Calculated properties

[r2SCAN] Cu4 Ni1 S7 Si2 [C2], under 3 GPa pressure: calculated band gap E_g = 0.00 eV
[r2SCAN] Ba6 O8 Sn1 [Fm-3m]: density = 5.681 g/cc, average nearest-neighbor distance ⟨d_NN⟩ = 2.445 angstrom, cell parameter a = 10.78 angstrom, ⟨d_NN⟩ (Ba site, 6-fold coordination) = 2.729 angstrom
[r2SCAN] Sc2 Se3 Sn3 Te3 [C2/m]: density = 5.617 g/cc, average nearest-neighbor distance ⟨d_NN⟩ = 2.854 angstrom, cell parameter a = 13.33 angstrom, b lattice parameter = 5.986 angstrom, unit-cell edge length c = 8.369 angstrom, β angle of the conventional unit cell = 109.3 deg
[r2SCAN] Ge1 Pt3 S4 [Pmm2], with the lattice vectors of Ni3GeS4: near-Fermi-level density of states (DOS, window half-width ≈ 0.2 eV) = 0.428 states/eV per atom
[HSE06+BSE] Ag1 C2 Cu1 N2 O2 [P-1] (remark: doubtful: the result may have an error that comes from the set-up or the analysis): binding energy of the first direct exciton = 0.479 eV
[HSE06] Ba1 Li1 Si1 [P63/mmc], with the lattice vectors of BaZnSi: near-Fermi-level density of states (DOS, window half-width ≈ 0.2 eV) = 0.556 states/eV per atom
[PBEsol] RuCu3Ga5 [I-4m2]: near-Fermi-level density of states (DOS, window half-width ≈ 0.2 eV) = 0.442 states/eV per atom
[PBEsol] SrBi2SnO6 [R3], -2.4% biaxial strain in the (10-10) plane: effective mass of electrons = 1.02 m₀
[PBEsol+DMFT] Mn1 Ni1 Si1 [Cm]: maximum dynamically screened moment of a d shell in the paramagnetic state = 1.667 μ_B, maximum equal-time d-shell moment = 2.488 μ_B, m*/m_band = 2.721
[r2SCAN] Rb1 Se2 Ti1 [C2/c] (remark: doubtful): effective mass of electrons = 1.86 m₀
[PBEsol+SOC] Se6 Tl1 U2 [Immm]: calculated band gap E_g = 0.00 eV
[PBEsol] Ru1 Ta1 [Cmcm], with the lattice vectors of TaCu (remark: doubtful): average band velocity magnitude at E_F = 3.551 10⁵ m/s
[PBEsol] Hg5 Se5 Sn1 Te1 [Pmm2]: atomic volume = 31.2 Å³/atom
[PBEsol] Al2 Mg1 Te4 [Ama2]: Voigt–Reuss–Hill shear modulus = 14.42 GPa, VRH Young's modulus = 37.01 GPa, Poisson's ratio (Voigt–Reuss–Hill average) = 0.283, polycrystalline P-wave velocity = 3.300 km s⁻¹, transverse acoustic velocity v_T in polycrystalline form = 1.814 km s⁻¹
[optB88-vdW+SOC] Fe1 Mn2 N1 Pd1 [P4/mmm]: calculated band gap E_g = 0.00 eV
[r2SCAN+D3(BJ)] Mo1 Se1 Te1 [P1]: atomic volume = 23.6 Å³/atom
[PET-OMat-S (machine-learned potential)] Zr4CrFe3 [P4/mmm]: formation enthalpy = -0.11 eV/atom
[r2SCAN] Al2 La1 Lu1 O6 [P4/mmm]: atomic volume = 10.3 Å³/atom
[MS-B86bl] Al3 In3 P5 Sb1 [P3m1]: formation enthalpy = -0.33 eV/atom
[SevenNet-0 (machine-learned potential)] F6 In1 Pd1 [P-1]: bulk modulus B_0 = 24 GPa
[RPA@r2SCAN] Al2 Au1 Pd1 [P-3m1]: formation enthalpy = -0.49 eV/atom
[LDA] CS2 [P42/mnm], at 1.5 GPa: atomic volume = 20.3 Å³/atom
[r2SCAN+D3(BJ)] Nb1 Sn2 Te8 Ti1 [P3m1]: near-Fermi-level density of states (DOS, window half-width ≈ 0.4 eV) = 0.519 states/eV per atom, Voigt–Reuss–Hill shear modulus = 15.05 GPa, VRH Young's modulus = 38.16 GPa, C11 = 74.69 GPa, C12 = 23.09 GPa, C13 = 14.29 GPa
[MACE-MPA-0 (machine-learned potential)] Co2 Cu4 Ni1 [P1]: bulk modulus B_0 = 153 GPa